1. MgO (Fm-3m), F on O's site next to Ti on Mg's site, in its lowest form at each charge: DFT-r2SCAN (remark: the supercell may bias an open shell's anisotropy; not checked against measurements) ∂E^f/∂ε_biax, (001) plane, tensile ε > 0, q = +1, EF = VBM -80 meV/%, formation energy strain slope, uniaxial tension ∥ [110], q = +1, EF − E_VBM = 0 -38 meV/%
2. monoclinic ZrO2 (P21/c), Ta on Zr's site next to interstitial H, in its lowest form at each charge: DD-r2SCAN (remark: the supercell may bias an open shell's anisotropy; not checked against measurements) ∂E^f/∂ε_biax, (001) plane, tensile ε > 0, q = -1, EF = VBM -73 meV/%, formation energy strain slope, uniaxial tension ∥ [100], q = -1, EF − E_VBM = 0 -57 meV/%